* Σ3 (110) twist grain boundary in CsCl-type IrAl: RPBE (remark: not checked against measurements) ideal work of separation 2.60 J m⁻²
* the Σ3 (33-2)/(-1 -1 14)[1-10] asymmetric tilt grain boundary in bcc W: r2SCAN (remark: not checked against measurements) ideal work of separation 6.46 J m⁻²
* Σ59 (553)[1-10] symmetric tilt grain boundary in diamond-cubic C: r2SCAN (remark: not checked against measurements; the work of separation may be too high; may not be converged; the cut leaves faces that lie above the crystal's plain ones) ideal work of separation 6.73 J m⁻²
* C11b MoSi2 (214) twin boundary: r2SCAN (remark: not checked against measurements) ideal work of separation 3.09 J m⁻²
* the Σ11 (995)/(-3 -3 13)[1-10] asymmetric tilt grain boundary in diamond-cubic Si: HSE06 (remark: not checked against measurements; may not be converged) ideal work of separation 2.67 J m⁻²
* CsCl-type NiAl Σ17 (530)[001] STGB: PBEsol (remark: not checked against measurements) ideal work of separation 3.20 J m⁻²
* Σ3 (111)[1-10] symmetric tilt grain boundary in bcc Nb: RPBE (remark: not checked against measurements; a lower structure of the clean boundary exists) ideal work of separation 3.11 J m⁻²
* (212) TB in MnP-type NiSi: PBEsol (remark: not checked against measurements) ideal work of separation 3.11 J m⁻²
* Σ37 (610)[001] symmetric tilt grain boundary in fcc Rh: PBEsol (remark: not checked against measurements) ideal work of separation 4.23 J m⁻²
* the Σ67 (337)[1-10] symmetric tilt grain boundary in rock-salt TiC: PBEsol (remark: not checked against measurements) ideal work of separation 4.71 J m⁻²
* Σ53 (720)[001] symmetric tilt grain boundary in fcc Cu: PBEsol (remark: not checked against measurements) ideal work of separation 2.93 J m⁻²
* the Σ3 (110) twist grain boundary in fcc Ag: RPBE (remark: not checked against measurements; a lower structure may exist; the work of separation may be too high; the cut leaves faces that lie above the crystal's plain ones) ideal work of separation 1.05 J m⁻²
* Σ5 (001) twist grain boundary in fluorite CoSi2: r2SCAN (remark: not checked against measurements; may include another fault beside the boundary; a lower structure may exist) ideal work of separation 3.70 J m⁻²
* the Σ5 (001) twist grain boundary in L12 Al3Sc: RPBE (remark: not checked against measurements; the cut leaves faces that lie above the crystal's plain ones) ideal work of separation 1.79 J m⁻²
* (431) twin boundary in β-tin: PBEsol (remark: not checked against measurements; a lower structure may exist; the work of separation may be too high) ideal work of separation 1.04 J m⁻²
* Σ3 (110) twist grain boundary in bcc Ta: r2SCAN (remark: not checked against measurements) ideal work of separation 4.85 J m⁻²
* Al (fcc) Σ67(337)[1-10] STGB: RPBE (remark: not checked against measurements; a lower structure may exist; the work of separation may be too high; may depend on the cell's size) ideal work of separation 1.40 J m⁻²
* Σ13 (431)[-111] symmetric tilt grain boundary in rock-salt TiN: r2SCAN (remark: not checked against measurements) ideal work of separation 2.51 J m⁻²
* the Σ3 (22-1)/(001)[1-10] asymmetric tilt grain boundary in bcc Mo: PBEsol (remark: not checked against measurements) ideal work of separation 5.63 J m⁻²
* Σ75 (7-51)[11-2] symmetric tilt grain boundary in rock-salt TaC: r2SCAN (remark: not checked against measurements; a lower structure may exist; may depend on the cell's size) ideal work of separation 3.38 J m⁻²
* hcp Zr (11-21)[1-100] symmetric tilt grain boundary: PBEsol (remark: not checked against measurements) ideal work of separation 3.59 J m⁻²
* Σ33 (441)[1-10] symmetric tilt grain boundary in CsCl-type RhAl: r2SCAN (remark: not checked against measurements) ideal work of separation 2.86 J m⁻²
* Σ7 (111) twist grain boundary in fcc Au: PBEsol (remark: not checked against measurements) ideal work of separation 1.80 J m⁻²
* (21-31) TB in WC-type MoP: PBEsol (remark: not checked against measurements) ideal work of separation 3.63 J m⁻²
* (43-71) twin boundary in hcp ruthenium: r2SCAN (remark: not checked against measurements) ideal work of separation 5.35 J m⁻²
* (032) twin boundary in C54 TiSi2, in the a<b<c setting: RPBE (remark: not checked against measurements) ideal work of separation 2.42 J m⁻²
* Σ35 (513)[11-2] symmetric tilt grain boundary in fcc Ir: RPBE (remark: not checked against measurements) ideal work of separation 3.95 J m⁻²
* Rh2Si-terminated MnP-type RhSi(101) / 7.7 Cl atoms per nm² / Rh2Si-terminated MnP-type RhSi(101) junction, bottom to top, close-packed rows parallel, leads twinned: PBEsol (remark: the same calculation in r2SCAN missed its lab check; an idealized interface; the parted faces rebuild) W_sep at the weakest cut 0.59 J m⁻²
* the (-122) twin boundary in monoclinic HfO2: HSE06 (remark: not checked against measurements) ideal work of separation 2.15 J m⁻²
* Σ33 (441)[1-10] symmetric tilt grain boundary in CsCl-type RuAl: r2SCAN (remark: not checked against measurements; may not be converged) ideal work of separation 3.50 J m⁻²
* Σ5 (001) twist grain boundary in diamond-cubic Ge: HSE06 (remark: not checked against measurements) ideal work of separation 1.59 J m⁻²
* BCC W(110)/FCC Cu(111) contact with 7 × 10¹⁴ atoms/cm² of interfacial oxygen, layers listed bottom to top, 14:18 commensurate supercell, up to 1.3% strain, close-packed directions misaligned by 6° between successive crystals: r2SCAN (remark: this method missed its lab check; an idealized interface) W_sep at the weakest cut 1.96 J m⁻²